We ran r2SCAN+rVV10 on a Ca2SnO4(010)/KN3(112) junction and found that its work of separation is 0.92 J/m², its shortest distance across is 2.49 Å and its interface dipole is 0.21 eV.
When a Tc(0001)/ZnWO4(010) junction is calculated with r2SCAN+rVV10 (remark: this method failed a lab check: work of separation), the work of separation is 1.49 J/m².
When a TiTe2(0001)/cubic ZnS(111)A junction is calculated with r2SCAN+rVV10 (remark: this method failed a lab check: work of separation), the work of separation is 0.44 J/m².
We ran r2SCAN+rVV10 on a Hf3AlN(010)/Se(10-10) junction (remark: this method failed a lab check: work of separation) and found that its work of separation is 4.68 J/m².
When a Pt3Sn(111) coating on Pd-terminated delafossite-type PdCoO2(0001) is calculated with r2SCAN+rVV10, the work of separation is 4.09 J/m², the contact angle is 0 degrees and the spacing is 2.26 Å.
We ran r2SCAN+rVV10 on Pm-3m YPd3(100) on Fm-3m Rh(100) and found that its work of separation is 3.81 J/m², its shortest distance across is 2.59 Å and its contact potential is -1.41 eV.
When a BaPd(010)/InSb(110) junction is calculated with r2SCAN+rVV10 (remark: this method failed a lab check: work of separation), the work of separation is 1.15 J/m².
We ran r2SCAN+rVV10 on I4mm BaSrTi2O6(110) [perovskite (100)] on I4/mmm Sr3Ti2O7(001) and found that its work of separation is 2.94 J/m², its shortest distance across is 1.94 Å and its interface dipole is 2.90 eV.
When a Gd2BiO2(103)/Mo(110) junction is calculated with r2SCAN+rVV10, the work of separation is 2.24 J/m², the shortest distance across is 2.06 Å and the contact potential is -0.82 eV.
When a TiSi2(010) [Cmcm]/Cs2S(100) junction is calculated with r2SCAN+rVV10 (remark: this method failed a lab check: work of separation), the work of separation is 0.28 J/m².
We ran r2SCAN+rVV10 on Pnma Sr2Ge(001) on P-4m2 AlGaAs2(001) [zincblende (100)] and found that its work of separation is 1.31 J/m², its shortest distance across is 2.43 Å and its interface dipole is -2.24 eV.
When a NiAl(110)/Cu2GeSe3(010) junction is calculated with r2SCAN+rVV10 (remark: this method failed a lab check: work of separation), the work of separation is 1.38 J/m².
We ran r2SCAN+rVV10 on a TaS2(0001)/InGaZnO4(11-20) junction (remark: this method failed a lab check: work of separation) and found that its work of separation is 0.41 J/m².
We ran r2SCAN+rVV10 on Pnna GeAsSe(001) on Fm-3m CsF(110) and found that its work of separation is 0.19 J/m², its shortest distance across is 3.17 Å and its interface dipole is 0.33 eV.
When a Na3Sb(0001)/rhombohedral InSe(0001) junction is calculated with r2SCAN+rVV10, the work of separation is 0.28 J/m², the shortest distance across is 2.98 Å and the interface dipole is -1.13 eV.
We ran r2SCAN+rVV10 on a cubic BN(100)/HfSe3(001) junction and found that its work of separation is 0.35 J/m², its shortest distance across is 2.04 Å and its interface dipole is -0.05 eV.